With binary-encounter-Bethe (BEB) theory on G0W0 levels//ωB97X-D3(BJ), we obtain for gaseous RuClBr (name: bromochlororuthenium) (remark: not checked against measurements) an electron-impact ionization rate coefficient (Maxwellian electrons, kT = 2 eV) of 4e-16 m³/s, an electron-impact ionization rate coefficient (Maxwellian electrons, kT = 3 eV) of 3.4e-15 m³/s, an electron-impact ionization rate coefficient (Maxwellian electrons, kT = 5 eV) of 2.2e-14 m³/s and an electron-impact ionization rate coefficient (Maxwellian electrons, kT = 10 eV) of 1e-13 m³/s. With binary-encounter-Bethe (BEB) theory on G0W0 levels//ωB97X-D3(BJ), we obtain for gaseous SeH(NEt2) (name: (diethylamido)hydridoselenium) (remark: not checked against measurements) an electron-impact ionization rate coefficient (Maxwellian electrons, kT = 2 eV) of 6.7e-16 m³/s, an electron-impact ionization rate coefficient (Maxwellian electrons, kT = 3 eV) of 4.8e-15 m³/s, an electron-impact ionization rate coefficient (Maxwellian electrons, kT = 5 eV) of 2.9e-14 m³/s and an electron-impact ionization rate coefficient (Maxwellian electrons, kT = 10 eV) of 1.4e-13 m³/s. With binary-encounter-Bethe (BEB) theory on G0W0 levels//ωB97X-D3(BJ), we obtain for gaseous Ga(acac) (name: (acetylacetonato)gallium) (remark: not checked against measurements) an electron-impact ionization rate coefficient (Maxwellian electrons, kT = 2 eV) of 6.6e-16 m³/s, an electron-impact ionization rate coefficient (Maxwellian electrons, kT = 3 eV) of 4.5e-15 m³/s, an electron-impact ionization rate coefficient (Maxwellian electrons, kT = 5 eV) of 2.6e-14 m³/s and an electron-impact ionization rate coefficient (Maxwellian electrons, kT = 10 eV) of 1.3e-13 m³/s. With binary-encounter-Bethe (BEB) theory on G0W0 levels//ωB97X-D3(BJ), we obtain for gaseous SO2Br2 (name: dibromodioxosulfur) (remark: not checked against measurements) an electron-impact ionization rate coefficient (Maxwellian electrons, kT = 2 eV) of 2e-16 m³/s, an electron-impact ionization rate coefficient (Maxwellian electrons, kT = 3 eV) of 2.1e-15 m³/s, an electron-impact ionization rate coefficient (Maxwellian electrons, kT = 5 eV) of 1.5e-14 m³/s and an electron-impact ionization rate coefficient (Maxwellian electrons, kT = 10 eV) of 8.6e-14 m³/s. With binary-encounter-Bethe (BEB) theory on G0W0 levels//ωB97X-D3(BJ), we obtain for gaseous CF3CHF (name: 1,2,2,2-tetrafluoroethyl radical) (remark: not checked against measurements) an electron-impact ionization rate coefficient (Maxwellian electrons, kT = 2 eV) of 4.2e-17 m³/s, an electron-impact ionization rate coefficient (Maxwellian electrons, kT = 3 eV) of 4.6e-16 m³/s, an electron-impact ionization rate coefficient (Maxwellian electrons, kT = 5 eV) of 4.4e-15 m³/s and an electron-impact ionization rate coefficient (Maxwellian electrons, kT = 10 eV) of 3.3e-14 m³/s. With binary-encounter-Bethe (BEB) theory on Hartree-Fock orbitals with an ωB97M-V threshold, we obtain for gaseous Co(NMe2) (name: (dimethylamido)cobalt) (remark: not checked against measurements; its ionization threshold is unsure; a ground state's spin is unsure; spin-contaminated) an electron-impact ionization rate coefficient (Maxwellian electrons, kT = 2 eV) of 7.4e-16 m³/s, an electron-impact ionization rate coefficient (Maxwellian electrons, kT = 3 eV) of 4e-15 m³/s and an electron-impact ionization rate coefficient (Maxwellian electrons, kT = 5 eV) of 2e-14 m³/s. With binary-encounter-Bethe (BEB) theory on G0W0 levels//ωB97X-D3(BJ), we obtain for gaseous SnO2 (name: tin dioxide) (remark: not checked against measurements) an electron-impact ionization rate coefficient (Maxwellian electrons, kT = 2 eV) of 1.5e-16 m³/s, an electron-impact ionization rate coefficient (Maxwellian electrons, kT = 3 eV) of 1.4e-15 m³/s, an electron-impact ionization rate coefficient (Maxwellian electrons, kT = 5 eV) of 9.5e-15 m³/s and an electron-impact ionization rate coefficient (Maxwellian electrons, kT = 10 eV) of 5e-14 m³/s. With binary-encounter-Bethe (BEB) theory on G0W0 levels//ωB97X-D3(BJ), we obtain for gaseous MoO(OMe)2 (name: dimethoxooxomolybdenum) (remark: not checked against measurements; a ground state's spin is unsure) an electron-impact ionization rate coefficient (Maxwellian electrons, kT = 2 eV) of 7.8e-16 m³/s, an electron-impact ionization rate coefficient (Maxwellian electrons, kT = 3 eV) of 4.6e-15 m³/s, an electron-impact ionization rate coefficient (Maxwellian electrons, kT = 5 eV) of 2.4e-14 m³/s and an electron-impact ionization rate coefficient (Maxwellian electrons, kT = 10 eV) of 1.2e-13 m³/s.